Sr2TiFeO6 [P4/mmm] by DFT (PBEsol) → minimum optical phonon frequency ω_min at the Γ point (imaginary modes negative) 110.6 cm^-1
Mg4Hg3O7 [R-3m] by SevenNet-l3i5 (machine-learned potential) → minimum optical phonon frequency ω_min at the Γ point (imaginary modes negative) -76.52 cm^-1
ZrSSe [R3m] by GFN1-xTB (tight binding) (remark: doubtful: it relaxed to a cell whose proportions differ from the given one's by over 8%) → minimum optical phonon frequency ω_min at the Γ point (imaginary modes negative) 103.8 cm^-1
PNbS4 [I-4], +2% (001) biaxial strain, out-of-plane dimension fixed by r2SCAN meta-GGA → minimum optical phonon frequency ω_min at the Γ point (imaginary modes negative) 106.8 cm^-1
Pb2ZrNbO6 [I4mm] by SevenNet-l3i5 (machine-learned potential) → minimum optical phonon frequency ω_min at the Γ point (imaginary modes negative) -39.01 cm^-1
ordered GaP0.5As0.5 [P3m1] by PET-OMAD-S (machine-learned potential) → minimum optical phonon frequency ω_min at the Γ point (imaginary modes negative) 59.16 cm^-1
Ba2CaPb3O9 [P-3m1] by SevenNet-0 (machine-learned potential) → minimum optical phonon frequency ω_min at the Γ point (imaginary modes negative) -183.0 cm^-1
rock-salt NbC [Fm-3m], +2.25% biaxial strain in the (001) plane by MEAM (force field) → minimum optical phonon frequency ω_min at the Γ point (imaginary modes negative) 498.2 cm^-1
Cd2GeSiO6 [R3] by DFT (PBEsol) → minimum optical phonon frequency ω_min at the Γ point (imaginary modes negative) 112.1 cm^-1, ⟨ε∞⟩ 4.454, long-wavelength index of refraction (isotropic average) 2.110, ne − no 0.055
CuSe2NbO7 [Cmcm] by MACE-MPA-0+D3(BJ) (machine-learned potential) → minimum optical phonon frequency ω_min at the Γ point (imaginary modes negative) -128.4 cm^-1
L10 TiGa [P4/mmm], (001) biaxial strain, ε = -1.2% by PET-MAD-S 1.6 (machine-learned potential) → minimum optical phonon frequency ω_min at the Γ point (imaginary modes negative) 199.0 cm^-1
MgZnGe2O6 [Cm] by rigid-ion Morse (force field) → minimum optical phonon frequency ω_min at the Γ point (imaginary modes negative) 114.1 cm^-1
ordered HfS0.5Se1.5 [P3m1] by MACE-MPA-0+D3(BJ) (machine-learned potential) → minimum optical phonon frequency ω_min at the Γ point (imaginary modes negative) 23.26 cm^-1
OsAl2 [I4/mmm], +1.6% biaxial strain in the (001) plane, other dimensions held by DFT (PBEsol) → minimum optical phonon frequency ω_min at the Γ point (imaginary modes negative) 233.2 cm^-1
Ru3IrO8 [Cmmm] by MACE-MPA-0 (machine-learned potential) → minimum optical phonon frequency ω_min at the Γ point (imaginary modes negative) 142.7 cm^-1
SnSeTe [P63mc], fixed MoSeTe cell by rev-vdW-DF2 → minimum optical phonon frequency ω_min at the Γ point (imaginary modes negative) 31.80 cm^-1
Sc2ReO5 [P4/n] by r²SCAN+D3(BJ) → minimum optical phonon frequency ω_min at the Γ point (imaginary modes negative) -37.89 cm^-1
ordered Mg0.2Zn0.8O [I-4] by rigid-ion Morse (force field) → minimum optical phonon frequency ω_min at the Γ point (imaginary modes negative) 163.5 cm^-1
strontium boride (SrB6) [Pm-3m] by PET-OMAD-S (machine-learned potential) → minimum optical phonon frequency ω_min at the Γ point (imaginary modes negative) 209.8 cm^-1
aluminium trichloride (AlCl3) [C2/m], (001) biaxial strain, ε = -1.5% by PBE+D3(BJ) → minimum optical phonon frequency ω_min at the Γ point (imaginary modes negative) 118.3 cm^-1, ⟨ε∞⟩ 3.149, long-wavelength index of refraction (isotropic average) 1.775 [measured: unstrained AlCl3 (C2/m): refractive index = 1.56 (at 589 nm)]
Sm-type elemental lithium, +1% uniaxial deformation along [0001] by MEAM (force field) → minimum optical phonon frequency ω_min at the Γ point (imaginary modes negative) 101.3 cm^-1
ordered AlP0.5As0.5 [P3m1], +3% uniaxial deformation along [0001] by DFT-LDA → minimum optical phonon frequency ω_min at the Γ point (imaginary modes negative) 50.77 cm^-1, ⟨ε∞⟩ 8.969
gadolinium orthoaluminate (GdAlO3) [C2/m] by SevenNet-l3i5 (machine-learned potential) → minimum optical phonon frequency ω_min at the Γ point (imaginary modes negative) -92.28 cm^-1
InAl2Sb3 [P3m1], uniaxial strain ∥ [1-100]: +1.5%, transverse dimensions constant by DFT (PBE) → minimum optical phonon frequency ω_min at the Γ point (imaginary modes negative) 37.04 cm^-1